r2SCAN predicts that Al2 Nb1 Pd8 in C2/m, monoclinic has a formation energy of -0.58 eV per atom.
r2SCAN predicts that In1 Pt5 Sc6 in Cmmm, orthorhombic has an elastic constant (C11) of 201 GPa, an elastic constant (C12) of 95.8 GPa, an elastic constant (C13) of 111 GPa, an elastic constant (C22) of 183 GPa, an elastic constant (C23) of 104 GPa and an elastic constant (C33) of 168 GPa.
r2SCAN gives Co2 In1 Sc6 in Immm, orthorhombic a nearest neighbours (Co–Co) of 2.16 Å, a nearest neighbours (Sc–Co) of 2.56 Å and a nearest neighbours (Sc–In) of 2.91 Å.
r2SCAN gives Nb1 Pt8 Zn2 in C2/m, monoclinic a formation energy of -0.48 eV per atom.